Q: What does r2SCAN + SOC give for Pt$_6$NiV$_2$ (Fmmm)?
A: The magnetic anisotropy constant is 3.51 MJ/m³, the magnetic anisotropy energy is 1.4 meV per magnetic atom, the magnetic anisotropy field is 32 T, the magnetic hardness parameter is 7.72 and the bound on the energy product is 15 kJ/m³.

Task: estimate the r2SCAN + SOC result for CsMnHP3O10 (C2).
Answer: orbital moments (spins along [1 0 0.16], Mn) -0.005 μB

Q: What does r²SCAN give for IrLaSi (P4/nmm)?
A: The quadrupole coupling size (Ir) is 312 MHz and the highest NQR line (Ir) is 156 MHz.

Q: What does r2SCAN+U give for BaEuSn (Pnma)?
A: The Curie Weiss temperature is -66 K.

Task: estimate the r²SCAN result for the 193Ir Mössbauer spectrum of SnIr$_2$Sr$_2$ (C2/c).
Answer: quadrupole splitting (Ir) -1.76 mm/s, field gradient Vzz (Ir) -10.2 ×10²¹ V/m² and field gradient's asymmetry (Ir) 0.87

Q: What does r²SCAN give for FrPoF6 (R-3m)?
A: The electron mass (in the ab plane) is 7.7 m_e and the electron mass (along c) is 8.7 m_e.

Task: estimate the r2SCAN + SOC result for Ni$_2$MnCr (I4/mmm).
Answer: magnetic anisotropy constant -0.019 MJ/m³ and magnetic anisotropy energy -0.0028 meV per magnetic atom

Q: What does r²SCAN give for HfTi2ZnN (P4/mmm)?
A: The elastic constant (C12) is 172 GPa and the elastic constant (C66) is 65.5 GPa.